MACE-MPA-0 (machine-learned potential) predicts that Y5NiSe4 (No. 87) has a V/N of 24.2 Å3/atom.
HSEsol predicts that MgMnSi (P4/nmm) has an electronic DOS in a window of about ±0.2 eV centered on the Fermi energy of 0.304 states/eV per atom and a spin polarization near the Fermi level of 12.82 %.
DFT (PBEsol) predicts that As_Sb^{0} (site 1 of 2) in ordered InAs0.25Sb0.75 (No. 121) (32 atoms per supercell) has a calculated E_LUMO − E_HOMO of 0.000 eV.
DFT (r2SCAN) predicts that a (11-20) film of PdNi (about 8 Å thick, with Fe for the outermost Pd) has a magnetic moment per atom of 1.07 Bohr magnetons per atom.
DFT (PBEsol) predicts that Ir6Fe3Ni5 (No. 38) has a calculated electronic band gap of 0.00 eV.
hybrid DFT (HSE06) predicts that a RuRh4Pt4(100) slab (No. 139) (12.2 Å thick film) has a workfunction of 4.71 eV.
DFT (PBEsol) predicts that the (010) surface of Pb3Sn2S5 (C2/m) (8.2 Å film) has an ionization potential (IP) of 4.36 eV.
TM gives B19 TiPt (No. 51) an electronic DOS in a window of about ±0.4 eV centered on the Fermi energy of 0.991 states/eV per atom.
hybrid DFT (HSE06) predicts that a TlI3(001) slab (No. 62) (4.8 Å thick film) has an electron affinity of 3.86 eV.
hybrid DFT (HSE06) gives a sheet of CoSb2F12 (P-1) (1 layer) a largest on-site spin moment of 2.746 Bohr magnetons.
PET-OMat-S (machine-learned potential) gives Cr3Pt3Au2 (No. 65) (remark: not the ground state) a ΔHf of -0.03 eV atom⁻¹.
PBEsol+DMFT gives CrPt (No. 123) (remark: not the ground state) a maximum PM-phase persistent d-shell moment of 1.541 Bohr magnetons, a largest instantaneous d-shell magnetic moment of 2.559 Bohr magnetons and a quasiparticle mass enhancement factor m*/mb of 2.809.
HISS predicts that a Ba2CoB2O6(100) slab (No. 12) (12.5 Å thick film) (remark: not the ground state) has an ionization potential (IP) of 5.22 eV.
hybrid DFT (HSE06) predicts that a Si2C(100) slab (No. 119) (4.9 Å thick film) has an electronic DOS in a window of about ±0.2 eV centered on the Fermi energy of 0.147 states/eV per atom.
DFT (r2SCAN) gives V_Hf^{0} in HfTiZnGa (No. 119) (32 atoms per supercell) an electronic DOS in a window of about ±0.4 eV centered on the Fermi energy of 0.720 states/eV per atom.
r2SCAN+D3(BJ) predicts that La_Sr in åkermanite-type Sr2CuSi2O7 (1/8 substitution) has a total spin moment ms of the cell of 3 Bohr magnetons and a largest on-site spin moment of 0.593 Bohr magnetons.
r2SCAN+D3(BJ) gives As_Al^{0} (next to 2 As and 2 P) in In4Al4P3As5 (No. 8) (relative to the pure elements, supercell of 32 atoms) (remark: doubtful: it includes the strain energy of another functional's geometry) a formation enthalpy of 2.66 eV.
SCAN+rVV10 predicts that Se_Cl (site 1 of 2) in CaHCl2 (No. 2) (1/20 substitution) has a calculated largest energy gap near the Fermi level of 3.950 eV and a calculated E_LUMO − E_HOMO of 1.047 eV.
DFT (PBEsol) gives MgLa2Co2 (No. 127) an electronic DOS in a window of about ±0.4 eV centered on the Fermi energy of 1.232 states/eV per atom.
DD-RSH-CAM predicts that KInBr3 (No. 147) has a calculated largest energy gap near the Fermi level of 4.632 eV and a calculated E_LUMO − E_HOMO of 4.632 eV.
DFT (r2SCAN) predicts that F_O (next to 2 Sn) in Ba3ScSn2O9 (No. 164) (1/18 substitution) has a substitution energy of -3.09 eV.
PBEsol+DMFT predicts that MnC2O6 (No. 148) has a maximum PM-phase persistent d-shell moment of 2.973 Bohr magnetons and a largest instantaneous d-shell magnetic moment of 3.169 Bohr magnetons.
hybrid DFT (HSE06) predicts that Rh8Al7Sb (No. 227) (two solute atoms far from each other) has an electronic DOS in a window of about ±0.4 eV centered on the Fermi energy of 0.444 states/eV per atom.
DFT (PBEsol) gives Cu_Pd in ZrPdSi (No. 62) (x_Cu = 25%) a calculated E_LUMO − E_HOMO of 0.000 eV.
r2SCAN+rVV10 predicts that a neutral Ga vacancy in Ni5Cu2Ga (I4/mmm) (32-atom cell, from the pure elements) (remark: doubtful: it includes the strain energy of another functional's geometry) has a formation enthalpy of 3.22 eV.
HSE12 gives Ta2TiC3 (No. 164) an electronic DOS in a window of about ±0.4 eV centered on the Fermi energy of 0.243 states/eV per atom.
DFT (r2SCAN) gives As_Si (site 13 of 13) in Ge2Si13C (No. 8) (1/39 substitution) a unit-cell edge length a of 16.38 Å, a lattice constant b of 3.797 Å, a lattice parameter c of 12.51 Å, an average bond length at the dopant site (4 nearest neighbors) of 2.453 Å and a volume change per atom of 0.140 %.
hybrid DFT (HSE06) gives the (100) surface of Hf5TiN5 (C2/m) (4.7 Å film) a workfunction of 3.26 eV.
DFT (r2SCAN) predicts that Na3LiRu4O8 (No. 12) has a ΔHf of -1.21 eV atom⁻¹.
mBEEF predicts that Sn_i^{0} in Ag6InSn (No. 187) (relative to the pure elements, supercell of 24 atoms) (remark: doubtful: it includes the strain energy of another functional's geometry) has a formation enthalpy of 2.58 eV.
PBEsol+D3 gives V_Se^{0} (site 6 of 7) in MgZn6Se7 (No. 160) (relative to the pure elements, supercell of 42 atoms) (remark: doubtful: it includes the strain energy of another functional's geometry) a formation enthalpy of 3.92 eV.
r2SCAN+SOC predicts that Sr7Ca3 (C2/m) has an electronic DOS in a window of about ±0.4 eV centered on the Fermi energy of 1.165 states/eV per atom.